{"formula": "SmMoRuSi2", "sg": "I-4m2", "case": "(001) surface plane", "xc": "DFT (PBEsol)", "surface energy [J m⁻²]": 1.70}
{"formula": "Au3TaSe4", "sg": "P-43m", "case": "(111) surface plane", "xc": "r²SCAN+rVV10", "remark": "may be polar", "surface energy [J m⁻²]": 0.58}
{"formula": "Mn4PtAl2B4O12", "sg": "I-42m", "case": "(112) surface plane", "xc": "r²SCAN+U", "surface energy [J m⁻²]": 1.10}
{"formula": "ZnMn4O5", "sg": "I-4", "case": "(210) surface plane", "xc": "r2SCAN meta-GGA", "surface energy [J m⁻²]": 1.11}
{"formula": "KCuWS4", "sg": "I-4", "case": "(130) surface plane", "xc": "r2SCAN meta-GGA", "remark": "may be polar", "surface energy [J m⁻²]": 0.20}
{"formula": "RaZrO3", "sg": "Pm-3m", "case": "(100) surface", "xc": "r2SCAN meta-GGA", "surface energy [J m⁻²]": 1.13}
{"formula": "Mn3Co", "sg": "P4/mmm", "case": "(001) surface plane", "xc": "r2SCAN meta-GGA", "surface energy [J m⁻²]": 1.87}
{"formula": "BiGaO3", "sg": "C2/c", "case": "(20-1) surface plane", "xc": "r2SCAN meta-GGA", "surface energy [J m⁻²]": 0.88}
{"formula": "K4Al3Si3O12", "sg": "P-43n", "case": "(110) surface plane", "xc": "r2SCAN meta-GGA", "surface energy [J m⁻²]": 0.70}
{"formula": "Na2Mg3Pb2", "sg": "P-42c", "case": "(112) surface plane", "xc": "r2SCAN meta-GGA", "surface energy [J m⁻²]": 0.42}
{"formula": "LiNbO3-type NiTiO3", "case": "(11-20) surface plane", "xc": "r²SCAN+U", "surface energy [J m⁻²]": 1.56}
{"formula": "Fe2Pd3CuAl6", "sg": "P4/mmm", "case": "(001) surface plane", "xc": "r2SCAN meta-GGA", "surface energy [J m⁻²]": 1.89}
{"formula": "Ti6Mo2Ge", "sg": "R-3", "case": "(0001) surface plane", "xc": "r2SCAN meta-GGA", "surface energy [J m⁻²]": 1.89}
{"formula": "Nb2V5MnSiB4", "sg": "I4cm", "case": "(103) surface plane, no spin", "xc": "r2SCAN meta-GGA", "surface energy [J m⁻²]": 3.20}
{"formula": "Zr3Ti3Cr6Ge5Si", "sg": "P-62m", "case": "(0001) surface", "xc": "r2SCAN meta-GGA", "surface energy [J m⁻²]": 2.01}
{"formula": "BeB9O13(OH)3", "sg": "P1", "case": "(101) surface plane", "xc": "r2SCAN meta-GGA", "surface energy [J m⁻²]": 0.63}
{"formula": "SbF3", "sg": "Ama2", "case": "(120) surface", "xc": "r2SCAN meta-GGA", "surface energy [J m⁻²]": 0.25}
{"formula": "KBiRe2O6", "sg": "Pmn2_1", "case": "(210) surface plane", "xc": "r²SCAN+rVV10", "surface energy [J m⁻²]": 1.08}
{"formula": "NbV4CrAu2", "sg": "P-4m2", "case": "(001) surface plane", "xc": "r2SCAN meta-GGA", "surface energy [J m⁻²]": 2.21}
{"formula": "WRe3C2", "sg": "P-6m2", "case": "(10-11) surface plane", "xc": "r2SCAN meta-GGA", "surface energy [J m⁻²]": 3.76}
{"formula": "Fr3KPt2BiSb3", "sg": "P2_1/m", "case": "(102) surface plane", "xc": "r²SCAN+rVV10", "surface energy [J m⁻²]": 0.29}
{"formula": "TeS2", "sg": "P2_12_12_1", "case": "(012) surface plane", "xc": "r²SCAN+D4", "remark": "perhaps lowered by a distortion", "surface energy [J m⁻²]": 0.17}
{"formula": "Ba4Mn2TiSbO11", "sg": "I4_1md", "case": "(105) surface plane", "xc": "r2SCAN meta-GGA", "remark": "may be polar", "surface energy [J m⁻²]": 0.90}
{"formula": "beta-Nb2C", "sg": "P-31m", "case": "(10-10) surface", "xc": "r2SCAN meta-GGA", "surface energy [J m⁻²]": 3.10}